Calculated properties

According to revPBE, the (100) surface of TiO2-II [Pbcn] (9.1 Å film) has an IP of 7.64 eV. As measured, TiO2 (anatase, I41/amd) has an ionisation energy of 7.3 eV (valence band maximum relative to vacuum).
According to DFT-PBE, a (110)-oriented surface of Ca3BN3 [P4/mmm] (10.1 Å film) has an IP of 2.81 eV.
According to HSEsol, a (001)-oriented surface of rock-salt tin telluride [Fm-3m] (9.4 Å film) has an IP of 4.32 eV.
At the DFT-PBEsol level, a (010)-oriented surface of monoclinic KO3Cl (8.4 Å film) shows an IP of 6.60 eV.
At the optB86b-vdW level, a (10-10)-oriented surface of wurtzite gallium nitride (11.0 Å film) shows an IP of 5.87 eV. Experiment gives GaN (P63mc) an ionisation energy of 7.5 eV (p-type; sum of electron affinity and band gap).
According to revPBE, the (10-10) surface of lonsdaleite (C) [P63/mmc] (8.7 Å film, hydrogen-capped) has an IP of 2.98 eV.
According to PBE+D3(BJ), a (110)-oriented surface of ordered Mg0.5Cd0.5Te [I-42d] (11.4 Å film) has an IP of 5.54 eV.
At the DFT-PBEsol level, a (11-20)-oriented surface of zinc silicon phosphide [R3m] (7.5 Å film) shows an IP of 5.33 eV.
At the rev-vdW-DF2 level, a nanosheet of hexagonal gallium(II) sulfide (1 layer) shows an IP of 6.46 eV. When GaS (P63/mmc) is measured, the ionisation energy is 6.5 eV.
According to DFT-r2SCAN, a (010)-oriented surface of marcasite-type osmium diphosphide (8.8 Å film) has an IP of 5.40 eV.
At the DFT (LDA) level, a nanosheet of H2P2ZrO6 [P-3m1] (1 layer) shows an IP of 6.66 eV.
According to HSE06@PBE, a (001)-oriented surface of lead iodide [P42/mnm] (11.8 Å film) has an IP of 6.19 eV.
According to DFT-PBEsol, a (11-20)-oriented surface of Ba2RbPCl2 [P-6m2] (8.9 Å film) has an IP of 2.77 eV.
At the DFT-r2SCAN level, a (11-20)-oriented surface of ordered In0.2Al0.8Sb [R3m] (4.5 Å film) shows an IP of 5.30 eV.
According to HSE06@PBE, a (11-20)-oriented surface of AlGaInP3 [P3m1] (6.0 Å film) has an IP of 5.93 eV.
According to optB88-vdW, a nanosheet of ordered Hf0.5Zr0.5S2 [C2/m] (1 layer) has an IP of 6.59 eV.